r2SCAN run on titanium monosilicide [Pnma, #62], N bound to the Si vacancy, N at a site neighboring 5 Ti finished: vibrational energy ħω of N in the fixed host (lowest of three modes) = 43 meV, vibrational energy ħω of N in the fixed host (middle of three modes) = 46 meV, vibrational energy ħω of N in the fixed host (highest of three modes) = 73 meV
r2SCAN run on scandium trialuminide [Pm-3m, #221], N hopping between interstitial positions, at the highest-energy saddle point for 3D diffusion, N coordinated by 2 Al and 2 Sc finished: vibrational energy ħω of N in the fixed host (lower of two modes across the path) = 41 meV, vibrational energy ħω of N in the fixed host (higher of two modes across the path) = 103 meV
r2SCAN run on nickel monosilicide [Pnma, #62], N hopping between interstitial positions, at the highest-energy saddle point for 3D diffusion, N coordinated by 2 Si and 2 Ni finished: vibrational energy ħω of N in the fixed host (lower of two modes across the path) = 37 meV, vibrational energy ħω of N in the fixed host (higher of two modes across the path) = 118 meV
RPBE run on iron [Im-3m, #229], N hopping between interstitial positions, ferromagnetic state, highest-energy saddle for three-dimensional migration, N–Fe coordination number 4 finished: vibrational energy ħω of N in the fixed host (lower of two modes across the path) = 78 meV, vibrational energy ħω of N in the fixed host (higher of two modes across the path) = 78 meV
r2SCAN run on hafnium [P63/mmc, #194], vacancy-trapped nitrogen, N at a site neighboring 5 Hf finished: vibrational energy ħω of N in the fixed host (lowest of three modes) = 52 meV, vibrational energy ħω of N in the fixed host (middle of three modes) = 63 meV, vibrational energy ħω of N in the fixed host (highest of three modes) = 63 meV
r2SCAN run on niobium [Im-3m, #229], N(i), most stable position, N coordination: 6 Nb finished: vibrational energy ħω of N in the fixed host (lowest of three modes) = 55 meV, vibrational energy ħω of N in the fixed host (middle of three modes) = 55 meV, vibrational energy ħω of N in the fixed host (highest of three modes) = 85 meV
r2SCAN run on molybdenum [Im-3m, #229], vacancy-trapped nitrogen, N at a site neighboring 5 Mo finished: vibrational energy ħω of N in the fixed host (lowest of three modes) = 62 meV, vibrational energy ħω of N in the fixed host (middle of three modes) = 62 meV, vibrational energy ħω of N in the fixed host (highest of three modes) = 68 meV
r2SCAN run on aluminum [Fm-3m, #225], N(i), most stable position, N coordination: 4 Al finished: vibrational energy ħω of N in the fixed host (lowest of three modes) = 73 meV, vibrational energy ħω of N in the fixed host (middle of three modes) = 73 meV, vibrational energy ħω of N in the fixed host (highest of three modes) = 73 meV